zhangpeishanite (barium fluorochloride) by DFT-r2SCAN -> formation enthalpy -3.64 eV/atom